First-principles data

Task: estimate the HSE06 on r2SCAN geometries result for cubic BN (F-43m) with Ge at 6.25% of the N positions and a dopant density of 5.3 × 10²¹ /cm³ (ordered neutral dopants, r2SCAN lattice parameters of the pristine host, site symmetry -43m, spin-orbit coupling neglected) (remark: not checked against measurements; another form is close in energy, and other methods may prefer it; its carriers are neither clearly free nor bound; the valence band edge is ill-defined).
Answer: calculated mean position of the second-lowest majority-spin-channel impurity band within the gap with respect to the valence-band top 1.75 eV, calculated second-lowest majority-spin in-gap impurity band bottom above the VBM 1.42 eV, calculated E_top of the second-lowest majority-spin gap impurity band, referenced to E_V 2.11 eV, occupancy of the second-lowest majority-spin band of impurity states in the forbidden gap 100 %, Ge-projected weight of the second-lowest majority-spin impurity band within the bandgap 32 % and share of the second-lowest majority-spin intragap impurity band carried by the host atoms adjacent to the Ge dopant 26 %

Task: estimate the HSE06 on r2SCAN geometries result for 4H-SiC (space group P6₃mc) in which Mn replaces 2.78% of the Si atoms (1.3×10²¹ cm⁻³) (periodic supercell, dopant charge state q = 0, k site next to 4 C, undoped r2SCAN cell parameters, site point group 3m, SOC not included) (remark: not checked against measurements; another form is close in energy, and other methods may prefer it).
Answer: calculated mean position of the second-lowest majority-spin-channel impurity band within the gap with respect to the valence-band top 1.71 eV, calculated second-lowest majority-spin in-gap impurity band bottom above the VBM 1.41 eV, calculated E_top of the second-lowest majority-spin gap impurity band, referenced to E_V 1.86 eV, occupancy of the second-lowest majority-spin band of impurity states in the forbidden gap 25 %, Mn-projected weight of the second-lowest majority-spin impurity band within the bandgap 36 % and share of the second-lowest majority-spin intragap impurity band carried by the host atoms adjacent to the Mn dopant 34 %

Task: estimate the TASK on r2SCAN geometries result for P63mc AlN containing 1.3×10²¹ cm⁻³ of C_Al substitutional defects (2.78% of Al sites) (supercell with periodic neutral dopants, lattice constants from r2SCAN for the undoped host, m site, no spin-orbit) (remark: not checked against measurements).
Answer: calculated mean position of the second-lowest majority-spin-channel impurity band within the gap with respect to the valence-band top 2.99 eV, calculated second-lowest majority-spin in-gap impurity band bottom above the VBM 2.93 eV, calculated E_top of the second-lowest majority-spin gap impurity band, referenced to E_V 3.05 eV, occupancy of the second-lowest majority-spin band of impurity states in the forbidden gap 100 %, C-projected weight of the second-lowest majority-spin impurity band within the bandgap 51 % and share of the second-lowest majority-spin intragap impurity band carried by the host atoms adjacent to the C dopant 26 %